We ran DFT (r2SCAN) on N on O's site in amorphous In-Ga-Zn oxide (In:Ga:Zn = 4:2:3) (charge -1, as a nitride ion, with N bonded to In at 2.09 Å, Zn at 2.12 Å, In at 2.13 Å, In at 2.15 Å) (remark: a learned potential made the glass) and found that its highest harmonic vibrational frequency of the defect atoms (host fixed) is 646 1/cm and its QTAIM charge of that N atom is -1.55 e. We ran ωB97M-V//r2SCAN+rVV10 on adsorbed BF₃ on Si(111):H with every surface Si site bearing one H (non-dissociative adsorption, θ = 0.87 nm⁻²) (remark: not checked against measurements) and found that its E_ad (negative values indicate attraction to the surface) is -0.17 eV. We ran DLPNO-CCSD(T)/CBS//B3LYP-D4 plus ωB97M-V/SMD solvation on the Si–N scission of a water-solvated silicon nitride cluster (Si(NH₂)F₂-NH₂) by HF in combination with the H₃O⁺ cation (reactants plus 3 explicit H2O, preformed etchant complex conc. 1 M, associative mechanism) (remark: this method missed its lab check) and found that its ΔG_RC relative to isolated reactants (T = 25 °C) is 14.1 kJ/mol, its ΔG of the first intermediate (adduct) vs. separated reactants at 25 °C is -58.7 kJ/mol, its Gibbs free energy of the second intermediate (adduct) relative to the separated reactants at 25 °C is -63.3 kJ/mol, its Gibbs free energy change for forming the third intermediate (adduct) from the isolated reactants at 25 °C is -99.2 kJ/mol, its ΔG‡ for Si-O bond formation via TS3 measured from the separated reactants at 25 °C is -92.1 kJ/mol and its ΔG for forming the fourth intermediate, an adduct, from the isolated reactants at 25 °C is -147.6 kJ/mol. When H on O's site in PbZrO3 (Pbam) (on the 4g site with 2 Zr + 1 Pb neighbours at a mean 2.21 Å, with the pure elements as reservoirs) is calculated with r2SCAN with HSE06 band edges (remark: not checked against measurements), the formation energy with the Fermi level at midgap is 3.66 eV and the most stable charge state with the Fermi level at midgap is 1 e. We ran rev-vdW-DF2//r2SCAN+rVV10 on gaseous InF2(NMe2) (remark: only r2SCAN+rVV10 has a lab check's verdict) and found that its E_dim per dimer (negative = bound) is -2.37 eV. We ran ωB97M-V//ωB97X-D3(BJ) on gaseous TiCl(OEt) (name: chloro(ethoxo)titanium) and found that its change in cation energy upon geometry optimization from the neutral structure is -0.31 eV and its energy change on structural relaxation of the anion after vertical electron attachment is -0.03 eV. When an N atom (bonded to 6 Ti at 2.10 to 2.14 Å; 3.0 Å from the defect's centre; 2.1 Å into the electrode from the electrode's outer plane) at O on N's site (4.2 Å into the electrode from the electrode's outer plane) in a stack of monoclinic HfO2(010) between TiN(001) electrodes with 3.7 more O per nm² is calculated with LAK ΔSCF on r2SCAN geometries (remark: atoms' shifts narrowly missed their lab check; one small model of the interface), the N 1s core-level shift relative to the same atom in the defect-free structure is 0.10 eV. When wurtzite Al₀.₇₅Sc₀.₂₅N alloyed with Ca at 4.17% of the metal sites and O at 4.17% of the non-metal sites (zero pressure, one Al₃₄Sc₁₂Ca₂N₄₆O₂ SQS, single-domain state) is calculated with DFT (r2SCAN) (remark: not checked against measurements), the piezoelectric coefficient e33 is 2.15 C/m², the piezoelectric coefficient e31 is -0.69 C/m², the piezoelectric coefficient e15 is -0.28 C/m² and the piezoelectric modulus e31,f of a laterally clamped film is -1.81 C/m². We ran transition-state theory on HSE06-D3(BJ)//r2SCAN+rVV10 on the reaction [C4H9S]* + MoCl5 → Cl* + [C4H9S]MoCl4 at a full inhibitor layer of butanethiol (bound by BuSH → C4H9S* + H*; 0.8 per nm²) on bare amorphous HfO₂ substrate (supercell area 1.19 nm², p_gas = 10 Pa) (remark: not checked against measurements; one patch of a glass that a learned potential made; with estimated vibrations) and found that its Arrhenius E_a of the reaction from the adsorbed state at 400 °C is 1.37 eV, its log10[k(400 °C)/s⁻¹] for the adsorbed precursor state reacting is 3.0, its log10 of the backward rate constant (s⁻¹) at 400 °C is 8.0, its E_a,des of the gaseous product at 400 °C (Arrhenius) is 1.36 eV, its log10(k_des/s⁻¹) of the gaseous product at 400 °C is 8.4 and its log10 of the reactive sticking coefficient at 400 °C is 0.0. We ran LAK + Boltzmann transport on L10 TiAl(111) with one adsorbed O atom per cell (111 Å² surface cell) (remark: the same calculation in r2SCAN missed its lab check on pure metals) and found that its 1 - p (0 for a specular surface) is 0.850, its excess resistivity × film thickness per surface, thick-film limit, mean over current directions is 15.49 μΩ cm nm, its thickness-normalized surface resistivity contribution, Δρ·t per surface, thick film, [11̄0] current direction is 12.07 μΩ cm nm, its thickness-normalized surface resistivity contribution, Δρ·t per surface, thick film, [112̄] current direction is 18.91 μΩ cm nm, its diffuse scattering cross section per defect is 4.7 Å² and its excess ρ·t over the clean surface for a normalized defect density of 1 nm⁻² is 0.86 μΩ cm nm. When Cl incorporated on the Se sublattice (Cl_Se) in orthorhombic GeAsSe (Pnna, no. 52) is calculated with r2SCAN+rVV10, the closest chlorine–germanium distance, charge state +1 is 2.34 angstrom, the off-center displacement of Cl (charge state +1) is 0.24 angstrom, the closest chlorine–germanium distance, charge state 0 is 2.30 angstrom, the off-center displacement of Cl (charge state 0) is 0.46 angstrom, the closest chlorine–germanium distance, charge state -1 is 2.20 angstrom and the off-center displacement of Cl (charge state -1) is 0.14 angstrom. We ran r2SCAN+rVV10 on rocksalt-structured AlN with substitutional Ga at a cation fraction of 8.33% (cell and ions relaxed to zero stress, single Al₄₄Ga₄N₄₈ SQS cell) and found that its CN_eff(Al) is 6.0, its average bond length of Al is 2.022 angstrom, its CN_eff(Ga) is 6.0, its average bond length of Ga is 2.061 angstrom, its CN_eff(N) is 6.0 and its average bond length of N is 2.025 angstrom. When the aqueous equilibrium [Si(C3H3O4)(OH)3] + C3H4O4 ⇌ [Si(C3H2O4)(C3H3O4)(OH)(H2O)2] (ligand, in any protonation state: malonate) is calculated with LC-ωPBE-D3(BJ)/SMD//B3LYP-D4 with no outer waters (remark: not checked against measurements, and ωB97M-V/SMD's mean absolute error on binding constants is 8.1 log units), the log K value for the reaction at 25 °C is -9.5. When the cleavage of the Si-O bond in the hydrogen silsesquioxane model cluster SiH₃-OSiH₃ by aqueous OH⁻ (3 extra explicit H2O, [etchant] = 1 M, associative pathway) is calculated with ωB97M-V/C-PCM//B3LYP-D4 (remark: this method missed its lab check; in ωB97M-V/SMD it lies below a neighboring minimum, so is no barrier from that side), the ΔG_TS1 referenced to the separate reactants (Si–O bond making and H transfer, T = 25 °C) is 30.6 kJ/mol. We ran DFT (r2SCAN) on an O atom (bonded to 1 In, 1 Ga and 2 Zn; 2.92 Å from the defect) at an O vacancy (charge 0; the missing O was bonded to 2 Ga and 1 Zn; nearest metals Zn at 1.6 Å, Ga at 1.8 Å, Ga at 1.8 Å, Zn at 3.2 Å and In at 3.4 Å) in amorphous InGaZnO₄ cooled from the melt at 270 K/ps (remark: such values missed their lab check; a learned potential made the glass) and found that its oxygen-17 quadrupolar coupling C_Q is -2.51 MHz and its EFG tensor asymmetry is 0.61. We ran ωB97M-V//ωB97X-D3(BJ) on the gas-phase dissociative electron attachment e⁻ + n-C3F7 → C2F5 + CF2⁻ (parent molecule: heptafluoropropyl radical) (remark: not checked against measurements) and found that its thermochemical onset at 0 K is 2.07 eV. We ran transition-state theory on r2SCAN+rVV10 on bis(cyclopentadienyl)ruthenium adsorbed on bare W(110) (1.13 nm² cell) (remark: crowded by its periodic images; the adsorbed molecule has a nearly broken bond) and found that its activation energy for molecular desorption from the Arrhenius equation at 250 °C is 3.69 eV, its log10 of the desorption prefactor of the molecularly adsorbed species in s⁻¹ at 250 °C is 18.0, its common logarithm of k_des in s⁻¹ for the molecularly adsorbed species leaving intact at 150 °C is -26.0, its common logarithm of k_des in s⁻¹ for the molecularly adsorbed species leaving intact at 250 °C is -17.5, its common logarithm of k_des in s⁻¹ for the molecularly adsorbed species leaving intact at 350 °C is -11.8 and its common logarithm of k_des in s⁻¹ for the molecularly adsorbed species leaving intact at 450 °C is -7.8. We ran r2SCAN+rVV10 on non-polar orthorhombic (Pbcn) ZrO2 with Mo on 12.5% of the cation sites and compensating vacancies on 6.25% of the cation sites (stress-free, one quasi-random Zr26Mo4O64 cell) and found that its mean atomic charge of Mo from Bader analysis is 2.88 e, its mean atomic charge of Zr from Bader analysis is 2.69 e and its mean atomic charge of O from Bader analysis is -1.27 e. When Pt2CdZn (P4/mmm) is calculated with r2SCAN with spin–orbit coupling + Boltzmann transport (remark: the same calculation in r2SCAN missed its lab check), the a-axis electron mean free path at 295 K, ρλ/ρ_ph is 30.5 nm, the phonon-limited electron mean free path at 295 K along the c axis, calculated as ρλ divided by the phonon-limited resistivity is 32.3 nm, the a-axis electron mean free path at 295 K (current-weighted average) is 32.6 nm and the current-weighted electron mean free path along the c axis at 295 K is 34.0 nm. We ran rev-vdW-DF2 on CH3CH2CHC adsorbed on Rh(111) and found that its shortest C-Rh distance (adsorbate C, surface Rh) is 1.97 angstrom and its maximum C–C bond distance in the adsorbate is 1.53 angstrom. We ran optB88-vdW//r2SCAN+rVV10 on the reaction [C5H7O2]* + Hf(OiPr)4 → OiPr* + [C5H7O2]Hf(OiPr)3* (Hf(OiPr)4 = tetraisopropoxohafnium) at a full inhibitor layer of acetylacetone (enol) (bound by Hacac → C5H7O2* + ½ H2; 2.7 per nm²) on clean Cu(111) (1.48 nm² supercell) (remark: not checked against measurements; a product has no bond to the surface, and might desorb) and found that its energy of the adsorbed products relative to the separated reactants is -1.41 eV. We ran RPBE on pseudomorphic Os on Fe(110) (remark: the same calculation in r2SCAN+rVV10 missed its lab check on wetting) and found that its incremental formation energy per atom of layer 1 vs. unstrained bulk metal (negative values indicate wetting) is 0.66 eV, its per-atom energy of added monolayer 2 with the unstrained bulk metal as zero is 1.11 eV, its per-atom energy of added monolayer 3 with the unstrained bulk metal as zero is 0.91 eV, its first-monolayer wetting energy per unit area relative to the bulk metal (negative = wetting) is 1.84 J m-2, its adsorption energy per atom of the first monolayer, free-atom reference (positive = exothermic) is 6.93 eV and its energy per atom to bury the first monolayer beneath the top substrate layer is 0.20 eV. We ran optB88-vdW//rev-vdW-DF2 on loss of a C atom from CHC* to the Si-terminated TaSi₂(101̄2) surface, leaving CH* + C* (remark: the same calculation in rev-vdW-DF2 missed its lab check) and found that its energy barrier for the surface reaction from the adsorbed initial state is 1.13 eV. When [As(OH)₃](aq) + C₂H₅NO₂(aq) = [As(C₂H₄NO₂)(OH)₂](aq) + H₂O (ligand, in any protonation state: glycinate) is calculated with DLPNO-CCSD(T)/CBS//B3LYP-D4 plus ωB97M-V/SMD solvation with no outer waters (remark: not checked against measurements, and ωB97M-V/SMD's mean absolute error on binding constants is 8.1 log units), the log K value for the reaction at 25 °C is -6.4. We ran ωB97M-V/SMD//B3LYP-D4 with 12 explicit outer waters on the aqueous half-reaction [IrCl6]²⁻ + e⁻ ⇌ [IrCl6]³⁻ (remark: the method's mean absolute error on like measurements is 0.19 V) and found that its standard-state reduction potential referenced to SHE is 1.22 V. We ran r2SCAN + T-matrix and Boltzmann transport on Be incorporated on the C sublattice (Be_C) in 4H-SiC (P6₃mc, no. 186) (4H polytype, C k site, charge state +4, off-site Be resembling an interstitial-vacancy pair, free-carrier scattering neglected, defect concentration 1×10²⁰ cm⁻³, directionally averaged) (remark: this method missed its lab check on dopants that give free carriers; the defect's scattering is probably a little low) and found that its drop in κ_lat at T = 300 K is 56 % and its extra thermal resistivity at T = 300 K is 2.9 m K/kW. When a free-standing (101) film of 8 cation layers cut from polar orthorhombic (Pca21) Hf0.5Zr0.5O2 (polar axis c, Hf and Zr in alternate planes, with 1 × (O replaced by 2 F) on each face per 37 Å² cell) is calculated with LDA on r2SCAN+rVV10 geometries (remark: not checked against measurements; it may have no barrier to the lower form; only metastable), the vacuum level step across the film (positive-polarization side minus negative-polarization side) is -1.69 eV. We ran r2SCAN+rVV10 on a single Li adatom on freestanding graphene with one C vacancy, lattice expanded 6% in both in-plane directions (adsorbed state, relaxed) (remark: this method missed its lab check) and found that its out-of-plane distance from the center plane of the sheet is 1.27 angstrom. We ran DFT (r2SCAN) on oxygen interstitial in a TiN(001)/amorphous Al₂O₃/TiN(001) sandwich with 5.2 additional oxygen atoms per nm² (9.0 Å from the outermost electrode plane at interface 2, in a-Al₂O₃, 8.6×10¹³ cm⁻²) (remark: one site in one model) and found that its defect charge q for the Fermi level at that of the electrode is -2 e, its defect-induced gain in Bader electrons of the electrode is -0.62, its q_B(O), the net Bader charge is -1.71 e and its distance from the O atom to its nearest bonded neighbour, Al is 1.72 angstrom. When orthorhombic La₂Au (Pnma, no. 62) (crystal structure from r2SCAN, cell edges b, a, c in order of increasing length) is calculated with LAK + Boltzmann transport with a constant mean free path (remark: not checked against measurements), the transverse orbital magnetoresistance Δρ/ρ at Bλ = 100 T nm (averaged over three axes) is 2.3 %, the transverse orbital magnetoresistance Δρ/ρ at Bλ = 1000 T nm (averaged over three axes) is 53 %, the three-axis-averaged longitudinal orbital magnetoresistance at Bλ = 100 T·nm is 1.3 % and the three-axis-averaged longitudinal orbital magnetoresistance at Bλ = 1000 T·nm is 20 %. We ran harmonic transition-state theory on rev-vdW-DF2 on the reaction Ru(acac)2(CO)2* → Ru(CH3C(O)CC(CH3)O)(acac)(CO)2* + H* on Al-terminated RuAl(100) precovered with 1.9 acac per nm² (1.61 nm² cell, acac: acetylacetonate) (remark: this method missed its lab check on clean surfaces' barriers; the barrier may be too high, as the path starts above the reactants' lowest state; any barrier to entering the layer is left out; may be too fast, as any rise to the separated fragments isn't counted) and found that its log10 of the reactive sticking probability at 300 °C, assuming no blocking by the layer is 0.0. We ran r2SCAN+rVV10//rev-vdW-DF2 on the breakup of surface-bound CH₃CH₂CH₃ into an adsorbed CH₃CH₂CH₂ fragment and one hydrogen adatom on the scandium/silicon-terminated (010) face of ScSi (c the shortest axis, b the longest) (remark: the same calculation in rev-vdW-DF2 missed its lab check; the program warned about an electronic state) and found that its energy barrier for the surface reaction from the adsorbed initial state is 1.27 eV and its transition-state energy referenced to the vapour-phase reactant is 0.70 eV.